Calculations on Zr₂MoGe₂ (space group P4/mbm) with DFT-PBEsol (remark: doubtful) yield an elastic constant C11 of 269.3 GPa and an elastic constant C12 of 150.9 GPa.

Calculations on a neutral V(Al) center in Mg₂CoAl₃ (space group P6₃/mmc) (cell size N_atoms = 36) with DFT-r2SCAN yield a density of states within about 0.4 eV of the Fermi level of 0.485 states/eV per atom.